First-principles data

- NaMnOF2 (Cmcm): r2SCAN+U volumetric mass density 3.65 g/cc, E_hull (compound itself excluded from the hull) 57 meV atom⁻¹